Simulation summary

At the HSEsol level, Ga5As4Sb (space group R3m) shows a calculated energy band gap of 0.34 eV.